otherwise clean Si(001)-2×1 with an in-plane strain of −1.5%, reaction H* + H* → H2(g) (recombinative desorption) at neighbouring atoms of two dimers in one row (Si-H and Si-H), 2.29 nm² cell
functional: transition-state theory on RPBE//r2SCAN+rVV10
remark: r2SCAN+rVV10 missed its lab check on barriers; a state with two lone dangling bonds may have a lower, spin-polarized form
base-10 logarithm of the barrier-crossing rate constant in s⁻¹ at 400 °C: 0.8
base-10 logarithm of the barrier-crossing rate constant in s⁻¹ at 600 °C: 3.7
base-10 logarithm of the barrier-crossing rate constant in s⁻¹ at 800 °C: 5.5
base-10 logarithm of the barrier-crossing rate constant in s⁻¹ at 1000 °C: 6.8

amorphous InGaZnO4, O atom (bonded to 1 In, 1 Ga and 2 Zn at 1.85 to 2.18 Å), defect-free, quenched sample 6
functional: LAK on r2SCAN geometries
remark: such values missed their lab check; a learned potential made the glass
oxygen-17 quadrupolar coupling C_Q: -2.42 MHz

OH-terminated α-cristobalite SiO2(101) with 4.9 single Si-OH groups per nm², band of the antisymmetric N-C stretch of CH3 bonded to N (mixed with the rock of CH3 bonded to N; the higher in wavenumber of 2 such; one mode per cell) at the reacting site after the step O-H* + HfCp(NMe2)3 → O-Hf(C5H5)(NMe2)2* + HNMe2, 1.6 nm² cell
functional: rev-vdW-DF2
remark: not checked against measurements; the product may have lower forms
IR intensity per cell from the dynamic dipole normal to the surface: 11 km/mol

CF4 adsorbed on Ru(0001), with a full layer of H in fcc hollows, coverage 0.99 per nm², intact
functional: vdW-DF2
remark: not checked against measurements
adsorption energy (negative if bound): -0.18 eV